First-principles data

Aurivillius-phase strontium bismuth tantalate (No. 36), Ga_Sr defect; r2SCAN; nearest-neighbour distance dNN of Ga (neighbour: O), charge +1: 1.89 Å; Ga off-site displacement, q = +1: 0.88 Å